* orthorhombic BiO$_{5}$RbSr$_{2}$(100) surface (space group Immm), 4.2 Å thick: HISS+SOC calculated energy gap 3.73 eV